We ran DFT (LDA) on In substituting for Sn (In_Sn) in Hf2CSn MAX phase (No. 194) (on 1 of 8 sublattice sites) and found that its mean density of states in a window of roughly ±0.4 eV centred on E_F is 0.348 states/eV per atom.
When Ge3 Mo8 Si3 Ta2 (No. 5) is calculated with DFT-PBE, the mean density of states in a window of roughly ±0.4 eV centred on E_F is 0.681 states/eV per atom.
When Au substituting for Al (Au_Al) in Al2 Hf1 (No. 227) (25% Au substitution) is calculated with LDA+SOC, the mean density of states in a window of roughly ±0.4 eV centred on E_F is 0.643 states/eV per atom.
We ran DFT-PBEsol on Pd6Ge2Si (P-6) and found that its mean density of states in a window of roughly ±0.4 eV centred on E_F is 0.218 states/eV per atom.
We ran DFT-r2SCAN on Zn substituting for Mg (Zn_Mg) (next to 8 Mg) in Ca1 Mg3 (No. 225) (on 1 of 24 sublattice sites) and found that its mean density of states in a window of roughly ±0.4 eV centred on E_F is 0.466 states/eV per atom.
Experimentally, NbC (Fm-3m) has a shear modulus of 167 GPa (average shear modulus), a Young's modulus of 580 GPa, a C11 of 620 GPa (rock salt, single crystal), a C12 of 200 GPa (rock salt, single crystal) and a C44 of 150 GPa (rock salt, single crystal). We ran DFT-r2SCAN on rocksalt columbium carbide and found that its mean density of states in a window of roughly ±0.4 eV centred on E_F is 0.351 states/eV per atom, its shear modulus (VRH average) is 199.9 GPa, its E_Hill is 494.2 GPa, its c11 is 631.0 GPa, its c12 is 152.3 GPa and its c44 is 177.3 GPa.
We ran DFT-PBE on C1 Ge1 Si2 (No. 156) and found that its mean density of states in a window of roughly ±0.4 eV centred on E_F is 0.139 states/eV per atom.
When a neutral Hf interstitial in Hf2SSe2Te (P3m1) (under +1.2% of biaxial strain in the (0001) plane (on the ordered crystal's own axes), 24-atom cell) is calculated with DFT-PBE, the mean density of states in a window of roughly ±0.4 eV centred on E_F is 0.310 states/eV per atom.